Within r²SCAN with semicore states, an O atom (bonded to 4 Zn at 1.94 to 2.03 Å) (the lower in coupling of 2 such) in amorphous In-Zn-O with In:Zn = 1:5 (defect-free, melt-quenched sample 5) (remark: such values missed their lab check; a learned potential made the glass) is found to have a quadrupole coupling C_Q of ¹⁷O of -1.78 MHz.
A C atom (in C3CoNO4; bonded to O and Co) of reacted Co(CO)3(NO) (split into C2CoNO3 (on Ir) and CO (on Ir and O)) on Ir(111), with a quarter layer of O in fcc hollows (2×2) (coverage 0.98 per nm²) was studied in r²SCAN ΔSCF on r²SCAN+rVV10 geometries (remark: its lab check passed, but had no case like this; other products may be lower), where its core-level C 1s binding energy (from the Fermi level, calibrated to one measured line) equals 286.12 eV.
Within HSE06 ΔSCF, an Al atom (bonded to 4 O at 1.70 to 1.83 Å; 2.5 Å from the defect's centre; 4.5 Å into the amorphous Al2O3 from the interface at the Ga face (0001) of Al0.25Ga0.75N) at interstitial H (charge -1; 3.4 Å into the amorphous Al2O3 from the interface at the Ga face (0001) of Al0.25Ga0.75N) in a stack of Al2O3 layer on the (0001) surface of Al0.25Ga0.75N (remark: atoms' shifts narrowly missed their lab check; one small model of the interface; the glass has partly ordered; the frozen core made Al's shifts 12% off in test molecules) is found to have a core-level Al 2p binding-energy shift (relative to the same atom without the defect) of -0.16 eV.
Within harmonic transition-state theory on RPBE//rev-vdW-DF2, the reaction SiH3N(CH3)2* → N(CH3)2* + SiH3* on Ru/Si-terminated CsCl-type RuSi(110) precovered with 3.1 PF3 per nm² (slab area 0.97 × 10⁻¹⁴ cm² per cell) (remark: the surface itself rearranges; no saddle was found on the path; may be too fast, as any rise to the separated fragments isn't counted) is found to have a log10 of the forward rate constant in s⁻¹ (200 °C) of -2.2, a log10 of the forward rate constant in s⁻¹ (300 °C) of 0.4, a log10 of the forward rate constant in s⁻¹ (400 °C) of 2.3 and a log10 of the reaction probability per collision from the gas (300 °C, if the layer doesn't block it) of -16.8.
A Zn atom (bonded to 4 O; 1.92 Å from the defect) at an O vacancy (charge +2; the missing O was bonded to 1 In and 3 Zn; nearest metals Zn at 1.9 Å, Zn at 2.4 Å, Zn at 2.4 Å, In at 2.6 Å and Zn at 3.1 Å) in amorphous oxide with a metal composition of In:Ga:Zn = 2:1:2 was studied in r2SCAN (remark: not checked against measurements; a learned potential made the glass; without the cell's charged background, about 0.2 eV higher per unit of positive charge; with the core hole its sign may differ), where its initial-state Zn 1s binding-energy shift (relative to its element's mean in the defect-free film) equals 0.15 eV and its initial-state Zn 1s binding-energy shift (relative to the same atom without the defect) equals 0.19 eV.
Within ωB97X-D3(BJ), the first-order saddle point of the gas-phase OAT reaction RuH2(PF3)3 + N2O -> RuH2(O)(PF3)3 + N2 (triplet pathway, step 1 of 2) is found to have a N-O distance (bond that the reaction breaks) of 1.30 Å, a N-O Mayer bond order (bond that the reaction breaks) of 1.16, a Ru-O distance (bond that the reaction forms) of 2.41 Å and a Ru-O Mayer bond order (bond that the reaction forms) of 0.37.
Within r²SCAN ΔSCF on HSE06 geometries, a C atom (bonded to 4 Si at 1.86 to 1.89 Å; 2.2 Å from the defect's centre; 6.8 Å into the 4H-SiC from the interface) at interstitial H (charge -1; 6.8 Å into the 4H-SiC from the interface) in a stack of nitrided 4H-SiC(11-20)/SiO2 stack (remark: atoms' shifts narrowly missed their lab check; one small model of the interface) is found to have a core-level C 1s binding-energy shift (relative to the mean line inside the 4H-SiC without the defect) of -0.71 eV.
Within ωB97M-V//r²SCAN+rVV10, AlEt3 adsorbed on GaN(0001), with OH on three in four of the top Ga atoms and H2O on the rest (coverage 0.95 per nm², reacted: split into AlC4H11O (with OH from the surface, on O) and C2H5 (on Ga), 1 Al-C bond opened) (remark: not checked against measurements; the slab has an unscreened polarization field; counts from the monomer, though the vapour can be largely dimers; the surface is metastable, as it has a lower form; other products may be lower) is found to have a reactive adsorption energy from the gas (negative if exothermic) of -1.81 eV.
C on Se's site beside C on Se's site in the same plane in free-standing monolayer 2H-WSe2 was studied in HSE06, where its most stable charge with Fermi level in mid gap equals 0.00 e, its highest stable charge equals 0.00 e and its lowest stable charge equals -1 e.
Within LAK on r²SCAN geometries, a Ga atom (neighbours O at 1.83, 1.84 and 1.88 Å; H at 1.62 Å; nearest metal Ga at 3.02 Å; 1.62 Å from the defect) at an O vacancy holding one H (charge +1; as H on metal; the missing O was bonded to 1 In and 2 Ga; nearest metals Ga at 1.8 Å, In at 1.9 Å, Ga at 2.8 Å, Ga at 3.3 Å and Ga at 3.4 Å) in amorphous oxide with a metal composition of In:Ga:Zn = 2:3:1 (remark: such values missed their lab check; a learned potential made the glass) is found to have a quadrupole coupling C_Q of ⁷¹Ga of 10.8 MHz and a field-gradient asymmetry η of 0.20.
Within LAK on r²SCAN geometries, GaN (space group P63mc) doped with 2.7×10²¹ cm⁻³ Y (6.25% of the Ga sublattice) (periodically doped with neutral impurities, r2SCAN cell parameters from before doping, excluding SOC) (remark: not checked against measurements) is found to have a number of free carriers per dopant in the host's bands of 0.00.
C bound to a monovacancy in W (space group Pm-3n) (the lowest of the inequivalent W sites, C next to 6 W, including the vacancy's formation, C taken from diamond) was studied in r²SCAN+rVV10 on rescaled r²SCAN geometries (remark: not checked against measurements), where its solution energy (without zero-point energy) equals 3.96 eV.
the cleavage of the Al–As bond by H3PO4 in water for the Al(OH)2(H2O)-AsH2 cluster model of AlAs (1 M etchant, 3 more waters treated explicitly, bond from the metal to the incoming group forms first) was studied in LC-ωPBE-D3(BJ)/SMD//B3LYP-D4 (remark: this method missed its lab check; includes the metal's uptake of water; the metal may hold too few waters), where its Gibbs energy of the third intermediate relative to the separated reactants (with the bond whole and a new group other than water on the metal, 25 °C) equals -73.9 kJ/mol and its Gibbs energy of the product complex relative to the separated reactants (25 °C) equals -111.5 kJ/mol.
InAlP2 (space group P-4m2) with 12.5% of the In atoms replaced by Si (1.4×10²¹ cm⁻³) (chemically ordered alloy, periodic neutral impurities, r2SCAN lattice of the undoped host, spin-orbit coupling neglected) was studied in r2SCAN (remark: the same calculation in HSE06 missed its lab check), where its calculated change in the band gap on doping (between the host-like band edges) equals -0.076 eV.
Within harmonic transition-state theory on RPBE//rev-vdW-DF2, CH3OH* dissociation to CH3O* + H* on CH2CHCHCH2/Mo(110) with 1.8 CH2CHCHCH2 species/nm² (slab area 1.12 × 10⁻¹⁴ cm² per cell) (remark: the layer has a lower arrangement that the search missed) is found to have a log10 of the forward rate constant in s⁻¹ (200 °C) of 11.6, a log10 of the forward rate constant in s⁻¹ (300 °C) of 11.9, a log10 of the forward rate constant in s⁻¹ (400 °C) of 12.0 and a log10 of the backward rate constant in s⁻¹ (300 °C, per site at unit coverages) of -0.9.
the aqueous cleavage of the Si-Si bond of SiH-Si at a corner of a ten-atom cage cut from silicon and capped with H, as on a (111) face (a cluster model of silicon) by water (helped by H3PO4) (microsolvated by 3 extra waters, 1 mol/L etchant, associative route) was studied in ωB97M-V/SMD//B3LYP-D4 (remark: this method missed its lab check), where its Gibbs energy of the reactant complex relative to the separated reactants (25 °C) equals 27.8 kJ/mol, its Gibbs energy of the first transition state relative to the separated reactants (Si-O forms and H transfer, 25 °C) equals 158.6 kJ/mol, its Gibbs energy of the first intermediate relative to the separated reactants (adduct, 25 °C) equals 144.3 kJ/mol, its Gibbs energy of the second intermediate relative to the separated reactants (with the bond broken and a new group on the center, 25 °C) equals 136.8 kJ/mol and its Gibbs energy of the product complex relative to the separated reactants (25 °C) equals -11.1 kJ/mol.
the reaction Al(CH3)3* → Al(CH3)2* + CH3* on Al/Sc-terminated Al3Sc(111) precovered with 5.2 I per nm² (1.16 nm² cell) was studied in r²SCAN+rVV10//rev-vdW-DF2 (remark: the same calculation in rev-vdW-DF2 missed its lab check on clean surfaces' barriers; the layer rearranges into a higher form than its reference, and a lower one may exist), where its activation barrier from the adsorbed reactant equals 0.55 eV, its reverse activation barrier from the separately adsorbed products equals 0.83 eV and its energy of the transition state relative to the gas-phase reactant equals -0.11 eV.
the SnSSe-on-GaSe heterobilayer in the AbbA CbA stacking, SnSSe planes Se-Sn-S bottom to top (stacking listed bottom to top, anions in uppercase, layers strained to a common in-plane lattice constant) was studied in HSE06-D3(BJ) on r²SCAN+rVV10 geometries (remark: not checked against measurements), where its electrostatic potential step (vacuum above minus below) equals -335.5 mV.
Within HSE06, O on Te's site in α-GeTe (space group R3m) (remark: spin-orbit coupling matters here, and is left out; this method missed its lab check) is found to have a transition level above valence band (0/-2) of 0.33 eV, a transition level below conduction band (0/-2) of 0.39 eV, a transition level above valence band (-2/-3) of 0.34 eV and a transition level below conduction band (-2/-3) of 0.38 eV.
Within ωB97X-D3(BJ), the transition structure for MoH(C6H6)Cl(CO)2 formation from Mo(C6H6)(CO)2 and HCl by gas-phase oxidative addition (on the singlet potential energy surface) is found to have a magnitude of the imaginary frequency of 394 cm-1 and a total Hirshfeld charge on the first reactant's atoms of 0.09 e.
Within r²SCAN+rVV10, wurtzite AlN with Ca on 8.33% of the cation sites and Hf on 8.33% of the cation sites ((0001) film at -1% biaxial strain, one quasi-random Al40Ca4Hf4N48 cell, lowest unconstrained path found for polarization reversal in 48 formula units) is found to have a volume per cation site (at the transition state) of 22.39 Å³, a c/a ratio (at the transition state) of 1.622 and a calculated band gap (at the transition state) of 3.16 eV.
Within RPBE//rev-vdW-DF2, the surface reaction BH3(ads) + F(ads) → BH2(ads) + HF(ads) on Rh(111) bearing 11.9 preadsorbed F per nm² (slab area 1.01 × 10⁻¹⁴ cm² per cell) (remark: not checked against measurements; an adsorbed state may be short-lived) is found to have a reaction energy (each species adsorbed separately) of -2.46 eV.
A surface Cu atom (bonded to 9 Cu, and to Ir of the adsorbate; 0.1 Å above the adsorbate-free surface's top heavy atom; one of 4 alike) beside intact adsorbed (1,3-cyclohexadiene)(methylcyclopentadienyl)iridium on adsorbate-free Cu (111) facet (at a coverage of 0.67/nm²) was studied in r²SCAN ΔSCF on r²SCAN+rVV10 geometries (remark: its lab check passed, but had no case like this; partly dissociated, with a bond stretched by over 18%), where its core-level Cu 2p3/2 binding energy (from the Fermi level, calibrated to one measured line) equals 932.44 eV, its core-level Cu 2p3/2 binding-energy shift (relative to the substrate's own line) equals -0.36 eV, its initial-state part of the Cu 2p3/2 shift (relative to the substrate's own line) equals -0.40 eV and its final-state (screening) part of the Cu 2p3/2 shift (relative to the substrate's own line) equals 0.04 eV.
Within DD-PBE0 on HSE06 geometries, Ag replacing Si in zinc-blende Si0.5Ge0.5 (space group F-43m) (an ordered alloy, charge +1, spin 1, about Cs symmetry, nucleus: Si with 4 Ge at 2.40 Å, 10.05 Å from the atom with the most spin, mean of 2 alike) (remark: the isotropic part lacks core polarization) is found to have an isotropic ²⁹Si hyperfine coupling a of -3.34 MHz and an axial ²⁹Si hyperfine coupling b (A∥ = a + 2b) of -1.19 MHz.
polar orthorhombic (Pca21) HfO2 with Ce on 12.5% of the cation sites ((111) film at +2% biaxial strain, one quasi-random Hf28Ce4O64 cell, uniform polarization reversal with the polar and spacer layers swapping roles) was studied in r²SCAN+rVV10, where its mean travel of the anions relative to the cations equals 0.500 Å and its effective charge of an anion over its travel equals -1.92 e.
Within r²SCAN+rVV10, a short-circuited RuAl(110)/Hf0.5Zr0.5O2(001)/RuAl(110) capacitor with a ferroelectric Pca2_1 film (10 cation planes thick, ordered alloy, CsCl-type RuAl strained to fit the film, abrupt single-domain model, polarization counted from cubic fluorite, at the interface that the polarization points toward) (remark: not checked against measurements; the film reconstructed here) is found to have a distance from the film's outermost cations to the electrode's first plane of 2.42 Å, a buckling of the electrode's first plane of 0.53 Å, a Bader charge of the nearer half of the electrode of 0.58 e/nm², a mean Bader charge of the film's outermost O of -1.38 e and a greatest height of the film's O beyond its outermost cations of 0.91 Å.
O replacing P adjacent to a H interstitial in zinc-blende InP (space group F-43m) (charge +1, spin 1/2, about C3v symmetry, nucleus: P with 4 In at 2.54 to 2.56 Å, 3.98 Å from the atom with the most spin, mean of 3 alike) was studied in HSE06 (remark: this charge is never the stable one), where its net spin on the atom (in its Voronoi cell) equals 0.056 electrons, its net s spin on the atom (in its PAW sphere) equals 0.003 electrons, its net p spin on the atom (in its PAW sphere) equals 0.026 electrons and its net d spin on the atom (in its PAW sphere) equals 0.002 electrons.
The band of the O-H stretch of hydrogen-bonded OH bonded to two Al (the 3rd highest in wavenumber of 4 such; one mode per cell) at the reacting site after the step O-H* + (O)2HfCl2* → (O)3HfCl* + HCl (earlier: HfCl4 binds at O-H and loses Cl as HCl, then the grafted group loses Cl as HCl to another O-H) on hydroxylated (0001) surface of α-Al2O3 at a bridging OH coverage of 15.3 nm⁻² (computational cell 1.4 nm² in area) was studied in rev-vdW-DF2 (remark: the product may have lower forms), where its mean length of the stretching bonds equals 0.973 Å.
monoclinic (P21/c) HfO2 with Lu on 6.25% of the cation sites and compensating vacancies on 1.56% of the O sites (clamped to the polar phase's (111) plane at -2% biaxial strain, in its own lowest orientation, one quasi-random Hf30Lu2O63 cell) was studied in r²SCAN+rVV10 (remark: not checked against measurements; the monoclinic phase is strongly distorted), where its mean static permittivity (at fixed strain) equals 20.9, its static permittivity normal to the film (at fixed strain, with its long axis at about 55° to the film's normal, its twofold axis at about 55° to the film's normal and the normal within its acute angle) equals 20.6, its mean optical permittivity equals 4.53, its lowest principal static permittivity (at fixed strain) equals 15.2, its middle principal static permittivity (at fixed strain) equals 20.1 and its highest principal static permittivity (at fixed strain) equals 27.4.
The band of the skeletal bend at C bonded to three C and N (mixed with the rock of CH3 bonded to C; the 2nd highest in wavenumber of 3 such; one mode per cell) at the reacting site before the step O-H* + O-SiH2(NHtBu)* → (O)2SiH2* + tBuNH2 (earlier: SiH2(NHtBu)2 binds at O-H and loses NHtBu as tBuNH2) on a-InGaZnO4 surface at a coverage of 6.9 OH/nm² (computational cell 1.2 nm² in area) was studied in r²SCAN+rVV10 (remark: such values missed their lab check in r2SCAN+rVV10; one small patch, and a learned potential made the glass), where its harmonic wavenumber equals 402 cm-1 and its harmonic wavenumber with D in place of H equals 341 cm-1.
Within r2SCAN, TaN (space group P-6m2) (WC-type, (11-20)[0001] shear, other stress components relaxed) (remark: past the first instability in r2SCAN) is found to have a stiffness of the softest long-wavelength acoustic wave (at 17.5% shear strain) of -10.0 GPa and a stiffness of the softest long-wavelength acoustic wave (at 21% shear strain) of -244.1 GPa.
Ti replacing Ni in Ni2Al3 (space group P-3m1) was studied in r2SCAN (remark: not checked against measurements), where its solution energy (against bulk Ti and bulk Ni) equals 3.08 eV.